{"formula": "In₅As₃S₃", "sg": "Pmm2", "xc": "r²SCAN+rVV10 and r²SCAN", "longitudinal piezoelectric e constant maximised over direction [C/m²]": 0.22, "largest longitudinal piezoelectric modulus d [pC/N]": 7.7, "highest shear-mode piezoelectric charge coefficient [pC/N]": 19.5, "hydrostatic piezoelectric strain coefficient (magnitude) [pC/N]": 0.3, "maximum longitudinal piezoelectric voltage coefficient [mV m/N]": 76.5, "max. thickness-mode k² [%]": 0.7}
{"formula": "CaTa4O11", "sg": "P6322", "xc": "r2SCAN meta-GGA", "longitudinal piezoelectric e constant maximised over direction [C/m²]": 0.00, "largest longitudinal piezoelectric modulus d [pC/N]": 0.0, "highest shear-mode piezoelectric charge coefficient [pC/N]": 3.0, "hydrostatic piezoelectric strain coefficient (magnitude) [pC/N]": 0.0, "maximum longitudinal piezoelectric voltage coefficient [mV m/N]": 0.0, "max. thickness-mode k² [%]": 0.0}
{"formula": "ZnBeSe2", "sg": "Cm", "xc": "r2SCAN meta-GGA", "longitudinal piezoelectric e constant maximised over direction [C/m²]": 0.16, "largest longitudinal piezoelectric modulus d [pC/N]": 1.2, "highest shear-mode piezoelectric charge coefficient [pC/N]": 1.7, "hydrostatic piezoelectric strain coefficient (magnitude) [pC/N]": 0.6, "maximum longitudinal piezoelectric voltage coefficient [mV m/N]": 15.7, "max. thickness-mode k² [%]": 0.2}
{"formula": "ZrW₂O₈", "sg": "Pmn2₁", "xc": "r2SCAN meta-GGA", "longitudinal piezoelectric e constant maximised over direction [C/m²]": 0.60, "largest longitudinal piezoelectric modulus d [pC/N]": 14.1, "highest shear-mode piezoelectric charge coefficient [pC/N]": 31.4, "hydrostatic piezoelectric strain coefficient (magnitude) [pC/N]": 4.0, "maximum longitudinal piezoelectric voltage coefficient [mV m/N]": 136, "max. thickness-mode k² [%]": 3.5}
{"formula": "Pb₂ZrTiO₆", "sg": "Cm", "xc": "r2SCAN meta-GGA", "longitudinal piezoelectric e constant maximised over direction [C/m²]": 7.38, "hydrostatic piezoelectric strain coefficient (magnitude) [pC/N]": 21.3, "maximum longitudinal piezoelectric voltage coefficient [mV m/N]": 119, "max. thickness-mode k² [%]": 36.1, "k²_max (thickness-shear mode) [%]": 81.2, "maximum effective transverse piezoelectric coefficient e_31,f [C/m²]": 12.6}
{"formula": "AgZnInTe₃", "sg": "Cm", "xc": "r²SCAN+rVV10 and r²SCAN", "longitudinal piezoelectric e constant maximised over direction [C/m²]": 0.09, "largest longitudinal piezoelectric modulus d [pC/N]": 1.5, "highest shear-mode piezoelectric charge coefficient [pC/N]": 2.8, "hydrostatic piezoelectric strain coefficient (magnitude) [pC/N]": 0.6, "maximum longitudinal piezoelectric voltage coefficient [mV m/N]": 15.3, "max. thickness-mode k² [%]": 0.1}
{"formula": "ZnMnO₂", "sg": "Pna2₁", "xc": "r²SCAN+U and HSE06", "longitudinal piezoelectric e constant maximised over direction [C/m²]": 1.17, "largest longitudinal piezoelectric modulus d [pC/N]": 15.2, "highest shear-mode piezoelectric charge coefficient [pC/N]": 21.4, "hydrostatic piezoelectric strain coefficient (magnitude) [pC/N]": 0.2, "maximum longitudinal piezoelectric voltage coefficient [mV m/N]": 143, "max. thickness-mode k² [%]": 8.4}
{"formula": "Zr3Ni3Sb4", "sg": "I-43d", "xc": "r2SCAN meta-GGA", "longitudinal piezoelectric e constant maximised over direction [C/m²]": 1.31, "largest longitudinal piezoelectric modulus d [pC/N]": 10.1, "highest shear-mode piezoelectric charge coefficient [pC/N]": 17.5, "hydrostatic piezoelectric strain coefficient (magnitude) [pC/N]": 0.0, "maximum longitudinal piezoelectric voltage coefficient [mV m/N]": 23.7, "max. thickness-mode k² [%]": 1.9}
{"formula": "alpha-Pb3V2O8", "sg": "C2", "xc": "r2SCAN meta-GGA", "longitudinal piezoelectric e constant maximised over direction [C/m²]": 1.88, "largest longitudinal piezoelectric modulus d [pC/N]": 32.1, "highest shear-mode piezoelectric charge coefficient [pC/N]": 51.6, "hydrostatic piezoelectric strain coefficient (magnitude) [pC/N]": 38.1, "maximum longitudinal piezoelectric voltage coefficient [mV m/N]": 97.8, "max. thickness-mode k² [%]": 18.5}
{"formula": "CuGaO₂", "sg": "Pna2₁", "xc": "r2SCAN meta-GGA", "longitudinal piezoelectric e constant maximised over direction [C/m²]": 1.36, "hydrostatic piezoelectric strain coefficient (magnitude) [pC/N]": 24.3, "max. thickness-mode k² [%]": 14.7, "maximum effective transverse piezoelectric coefficient e_31,f [C/m²]": 1.05, "(e_31,f²/ε)_max [GPa]": 7.8}
{"formula": "CuFeP₂O₇", "sg": "P1", "xc": "PBEsol+U", "longitudinal piezoelectric e constant maximised over direction [C/m²]": 0.28, "largest longitudinal piezoelectric modulus d [pC/N]": 4.3, "highest shear-mode piezoelectric charge coefficient [pC/N]": 12.2, "hydrostatic piezoelectric strain coefficient (magnitude) [pC/N]": 0.2, "maximum longitudinal piezoelectric voltage coefficient [mV m/N]": 32.5, "max. thickness-mode k² [%]": 0.3}
{"formula": "Cr₃W(PO₄)₆", "sg": "P1", "xc": "r²SCAN+U and HSE06", "longitudinal piezoelectric e constant maximised over direction [C/m²]": 0.84, "largest longitudinal piezoelectric modulus d [pC/N]": 8.2, "highest shear-mode piezoelectric charge coefficient [pC/N]": 14.2, "hydrostatic piezoelectric strain coefficient (magnitude) [pC/N]": 3.2, "maximum longitudinal piezoelectric voltage coefficient [mV m/N]": 44.6, "max. thickness-mode k² [%]": 3.0}
{"formula": "Cu₂MgTiSe₄", "sg": "I4̄2m", "xc": "r2SCAN meta-GGA", "longitudinal piezoelectric e constant maximised over direction [C/m²]": 0.07, "largest longitudinal piezoelectric modulus d [pC/N]": 1.3, "highest shear-mode piezoelectric charge coefficient [pC/N]": 6.9, "hydrostatic piezoelectric strain coefficient (magnitude) [pC/N]": 0.0, "maximum longitudinal piezoelectric voltage coefficient [mV m/N]": 11.4, "max. thickness-mode k² [%]": 0.0}
{"formula": "Ca₂BiO₂(AsO₄)", "sg": "Cmc2₁", "xc": "r2SCAN meta-GGA", "longitudinal piezoelectric e constant maximised over direction [C/m²]": 0.07, "largest longitudinal piezoelectric modulus d [pC/N]": 2.4, "highest shear-mode piezoelectric charge coefficient [pC/N]": 7.2, "hydrostatic piezoelectric strain coefficient (magnitude) [pC/N]": 4.6, "maximum longitudinal piezoelectric voltage coefficient [mV m/N]": 17.7, "max. thickness-mode k² [%]": 0.0}
{"formula": "BaCaZnAs2", "sg": "Cmc21", "xc": "r²SCAN+rVV10 and r²SCAN", "longitudinal piezoelectric e constant maximised over direction [C/m²]": 1.02, "largest longitudinal piezoelectric modulus d [pC/N]": 22.5, "highest shear-mode piezoelectric charge coefficient [pC/N]": 30.8, "hydrostatic piezoelectric strain coefficient (magnitude) [pC/N]": 6.5, "maximum longitudinal piezoelectric voltage coefficient [mV m/N]": 118, "max. thickness-mode k² [%]": 9.0}
{"formula": "NaCaBe2(BO3)2F", "sg": "Cc", "xc": "r2SCAN meta-GGA", "longitudinal piezoelectric e constant maximised over direction [C/m²]": 0.23, "largest longitudinal piezoelectric modulus d [pC/N]": 4.2, "highest shear-mode piezoelectric charge coefficient [pC/N]": 8.0, "hydrostatic piezoelectric strain coefficient (magnitude) [pC/N]": 0.3, "maximum longitudinal piezoelectric voltage coefficient [mV m/N]": 55.7, "max. thickness-mode k² [%]": 0.5}
{"formula": "HgZnSe2", "sg": "P-4m2", "xc": "r²SCAN+rVV10 and r²SCAN", "longitudinal piezoelectric e constant maximised over direction [C/m²]": 0.47, "largest longitudinal piezoelectric modulus d [pC/N]": 9.2, "highest shear-mode piezoelectric charge coefficient [pC/N]": 20.5, "hydrostatic piezoelectric strain coefficient (magnitude) [pC/N]": 0.0, "maximum longitudinal piezoelectric voltage coefficient [mV m/N]": 57.5, "maximum effective transverse piezoelectric coefficient e_31,f [C/m²]": 0.55}
{"formula": "Cu₂B₂Se₃S", "sg": "C2", "xc": "r2SCAN meta-GGA", "longitudinal piezoelectric e constant maximised over direction [C/m²]": 0.16, "largest longitudinal piezoelectric modulus d [pC/N]": 1.0, "highest shear-mode piezoelectric charge coefficient [pC/N]": 3.2, "hydrostatic piezoelectric strain coefficient (magnitude) [pC/N]": 0.4, "maximum longitudinal piezoelectric voltage coefficient [mV m/N]": 11.6, "max. thickness-mode k² [%]": 0.1}
{"formula": "MgCd3Te4", "sg": "P-43m", "xc": "r²SCAN+rVV10 and r²SCAN", "longitudinal piezoelectric e constant maximised over direction [C/m²]": 0.13, "largest longitudinal piezoelectric modulus d [pC/N]": 3.3, "highest shear-mode piezoelectric charge coefficient [pC/N]": 5.7, "hydrostatic piezoelectric strain coefficient (magnitude) [pC/N]": 0.0, "maximum longitudinal piezoelectric voltage coefficient [mV m/N]": 39.2, "max. thickness-mode k² [%]": 0.3}
{"formula": "santite (KB₅O₆(OH)₄·2H₂O)", "xc": "r²SCAN+rVV10 and r²SCAN", "longitudinal piezoelectric e constant maximised over direction [C/m²]": 0.07, "largest longitudinal piezoelectric modulus d [pC/N]": 6.1, "highest shear-mode piezoelectric charge coefficient [pC/N]": 10.3, "hydrostatic piezoelectric strain coefficient (magnitude) [pC/N]": 0.6, "maximum longitudinal piezoelectric voltage coefficient [mV m/N]": 177, "max. thickness-mode k² [%]": 0.3}
{"formula": "AgIn₅Se₄S₄", "sg": "P4̄2m", "xc": "r²SCAN+rVV10 and r²SCAN", "longitudinal piezoelectric e constant maximised over direction [C/m²]": 0.32, "largest longitudinal piezoelectric modulus d [pC/N]": 7.5, "highest shear-mode piezoelectric charge coefficient [pC/N]": 14.1, "hydrostatic piezoelectric strain coefficient (magnitude) [pC/N]": 0.0, "maximum longitudinal piezoelectric voltage coefficient [mV m/N]": 77.5, "max. thickness-mode k² [%]": 1.7}
{"formula": "wurtz-kesterite Li₂CoSnS₄", "xc": "r²SCAN and PBEsol+U", "longitudinal piezoelectric e constant maximised over direction [C/m²]": 0.23, "largest longitudinal piezoelectric modulus d [pC/N]": 4.6, "highest shear-mode piezoelectric charge coefficient [pC/N]": 7.4, "hydrostatic piezoelectric strain coefficient (magnitude) [pC/N]": 0.5, "maximum longitudinal piezoelectric voltage coefficient [mV m/N]": 61.0, "max. thickness-mode k² [%]": 0.9}
{"formula": "Cd₅Te₄Se", "sg": "P3m1", "xc": "r²SCAN+rVV10 and r²SCAN", "longitudinal piezoelectric e constant maximised over direction [C/m²]": 0.18, "largest longitudinal piezoelectric modulus d [pC/N]": 4.6, "highest shear-mode piezoelectric charge coefficient [pC/N]": 8.8, "hydrostatic piezoelectric strain coefficient (magnitude) [pC/N]": 0.3, "maximum longitudinal piezoelectric voltage coefficient [mV m/N]": 50.6, "max. thickness-mode k² [%]": 0.5}
{"formula": "Ca₄Sb₂Te", "sg": "I4̄2d", "xc": "r²SCAN+rVV10 and r²SCAN", "longitudinal piezoelectric e constant maximised over direction [C/m²]": 0.23, "largest longitudinal piezoelectric modulus d [pC/N]": 5.1, "highest shear-mode piezoelectric charge coefficient [pC/N]": 9.8, "hydrostatic piezoelectric strain coefficient (magnitude) [pC/N]": 0.0, "maximum longitudinal piezoelectric voltage coefficient [mV m/N]": 33.3, "max. thickness-mode k² [%]": 0.5}
{"formula": "Ba2ScInS5", "sg": "Cmc21", "xc": "r²SCAN+rVV10 and r²SCAN", "longitudinal piezoelectric e constant maximised over direction [C/m²]": 0.26, "largest longitudinal piezoelectric modulus d [pC/N]": 3.7, "highest shear-mode piezoelectric charge coefficient [pC/N]": 5.8, "hydrostatic piezoelectric strain coefficient (magnitude) [pC/N]": 3.8, "maximum longitudinal piezoelectric voltage coefficient [mV m/N]": 32.3, "max. thickness-mode k² [%]": 0.7}
{"formula": "Sb2O2(CO3)", "sg": "Cm", "xc": "r²SCAN+rVV10 and r²SCAN", "longitudinal piezoelectric e constant maximised over direction [C/m²]": 1.54, "largest longitudinal piezoelectric modulus d [pC/N]": 62.4, "highest shear-mode piezoelectric charge coefficient [pC/N]": 58.7, "hydrostatic piezoelectric strain coefficient (magnitude) [pC/N]": 52.7, "maximum longitudinal piezoelectric voltage coefficient [mV m/N]": 402, "max. thickness-mode k² [%]": 56.7}
{"formula": "Th3P4-type Th₃As₄", "xc": "r²SCAN+rVV10 and r²SCAN", "longitudinal piezoelectric e constant maximised over direction [C/m²]": 0.47, "largest longitudinal piezoelectric modulus d [pC/N]": 4.3, "highest shear-mode piezoelectric charge coefficient [pC/N]": 7.5, "hydrostatic piezoelectric strain coefficient (magnitude) [pC/N]": 0.0, "maximum longitudinal piezoelectric voltage coefficient [mV m/N]": 14.4, "max. thickness-mode k² [%]": 0.4}
{"formula": "Ba2Si3O8", "sg": "P21", "xc": "r2SCAN meta-GGA", "longitudinal piezoelectric e constant maximised over direction [C/m²]": 0.05, "largest longitudinal piezoelectric modulus d [pC/N]": 0.8, "highest shear-mode piezoelectric charge coefficient [pC/N]": 1.5, "hydrostatic piezoelectric strain coefficient (magnitude) [pC/N]": 0.5, "maximum longitudinal piezoelectric voltage coefficient [mV m/N]": 10.1, "max. thickness-mode k² [%]": 0.0}
{"formula": "Y₃Bi₅O₁₂", "sg": "I4̄3m", "xc": "r2SCAN meta-GGA", "longitudinal piezoelectric e constant maximised over direction [C/m²]": 0.27, "largest longitudinal piezoelectric modulus d [pC/N]": 3.7, "highest shear-mode piezoelectric charge coefficient [pC/N]": 6.3, "hydrostatic piezoelectric strain coefficient (magnitude) [pC/N]": 0.0, "maximum longitudinal piezoelectric voltage coefficient [mV m/N]": 22.5, "max. thickness-mode k² [%]": 0.4}
{"formula": "In2S3", "sg": "P61", "xc": "r²SCAN+rVV10 and r²SCAN", "longitudinal piezoelectric e constant maximised over direction [C/m²]": 0.37, "largest longitudinal piezoelectric modulus d [pC/N]": 10.3, "highest shear-mode piezoelectric charge coefficient [pC/N]": 10.1, "hydrostatic piezoelectric strain coefficient (magnitude) [pC/N]": 6.2, "maximum longitudinal piezoelectric voltage coefficient [mV m/N]": 80.8, "max. thickness-mode k² [%]": 2.5}
{"formula": "BeSeO3·H2O", "sg": "P212121", "xc": "r2SCAN meta-GGA", "longitudinal piezoelectric e constant maximised over direction [C/m²]": 0.08, "largest longitudinal piezoelectric modulus d [pC/N]": 0.9, "highest shear-mode piezoelectric charge coefficient [pC/N]": 4.3, "hydrostatic piezoelectric strain coefficient (magnitude) [pC/N]": 0.0, "maximum longitudinal piezoelectric voltage coefficient [mV m/N]": 18.3, "max. thickness-mode k² [%]": 0.3}
{"formula": "Sm₃AgSiS₇", "sg": "P6₃", "xc": "r2SCAN meta-GGA", "longitudinal piezoelectric e constant maximised over direction [C/m²]": 0.78, "largest longitudinal piezoelectric modulus d [pC/N]": 11.1, "highest shear-mode piezoelectric charge coefficient [pC/N]": 14.8, "hydrostatic piezoelectric strain coefficient (magnitude) [pC/N]": 0.5, "maximum longitudinal piezoelectric voltage coefficient [mV m/N]": 73.5, "max. thickness-mode k² [%]": 3.4}